DFT results

monoclinic RuCa2NaO6 (P21/c) was studied in HSE, where its calculated smallest direct gap equals 1.20 eV.